[HISS] tetragonal GaSb (P4₂/mnm, No. 136): theoretical E_g = 0.88 eV [measured: GaSb (sphalerite, F-43m): band gap 0.72 eV]
[HSE] Ba3FeBi2O9 (P-3m1), at 3 GPa: theoretical E_g = 0.00 eV
[HSE] CdAl4N4Te (R3m): theoretical E_g = 0.00 eV
[HSE] tetragonal Ca₂NaOP (P4/mmm, No. 123): theoretical E_g = 1.82 eV